Calculations on an antimony-on-yttrium substitution in AlB2-type yttrium diboride (1 out of 18) with MS1 (remark: doubtful: it includes the strain energy of another functional's geometry) yield a substitution energy E_sub of 2.71 eV.
Calculations on a neutral Au vacancy (5-fold site) in Ca3Au4Zn7 (P-1) (28-atom cell) with DFT (PBEsol) yield a D(E) averaged from about 0.4 eV below to about 0.4 eV above E_F of 0.419 states/eV per atom.
With DFT (r2SCAN), we obtain for a neutral Ti vacancy (site 1 of 2) in Ti2Mn2Rh2GaAl (P-4m2) (32-atom cell) (remark: doubtful) an average outward breathing displacement of the defect's nearest neighbours of -0.239 angstrom and a maximum host-atom displacement of 0.457 angstrom.
With hybrid DFT (HSE06), we obtain for a neutral As vacancy (site 4 of 4) in Al2PAs (P3m1) (64-atom cell) a theoretical energy gap between occupied and unoccupied states of 0.000 eV.
Calculations on the Ta5W4Al (110) surface (No. 123) (thickness t = 4.6 Å) with DFT (r2SCAN) yield a D(E) averaged from about 0.2 eV below to about 0.2 eV above E_F of 1.168 states/eV per atom.
Calculations on a neutral Cl vacancy in Na2H4AlO4Cl (P4/nmm) (48-atom cell) with DFT (PBEsol) yield a net μ_spin per cell of 1 Bohr magnetons and a maximum local spin moment of 0.018 Bohr magnetons.
With SevenNet-l3i5 (machine-learned potential), we obtain for V4W3Cr (No. 123) a V/N of 14.1 Å3/atom.
Calculations on Y2Fe3Al (P63/mmc) with DFT (PBEsol) yield a transverse wave speed c_T in a polycrystalline solid of 2.646 km/s and a θ_D from elastic constants of 350.5 K.